Simulation summary

CuGaSn in R-3m | r2SCAN (remark: metallic, and in good metals electrons carry most of the heat) | B/G: 3.38 | longitudinal elastic wave velocity (v<sub>l</sub>): 3.88 km s⁻¹ | transverse elastic wave velocity v<sub>t</sub>: 1.79 km s⁻¹ | average sound speed v<sub>avg</sub>: 2.01 km s⁻¹ | Debye characteristic temperature: 225 K | minimum lattice thermal conductivity κ<sub>min</sub>: 0.58 W/(m K)
BiSc(BO<sub>3</sub>)<sub>2</sub> in R-3 | r2SCAN | B/G: 2.36 | longitudinal elastic wave velocity (v<sub>l</sub>): 6.61 km s⁻¹ | transverse elastic wave velocity v<sub>t</sub>: 3.44 km s⁻¹ | average sound speed v<sub>avg</sub>: 3.85 km s⁻¹ | Debye characteristic temperature: 509 K | minimum lattice thermal conductivity κ<sub>min</sub>: 1.5 W/(m K)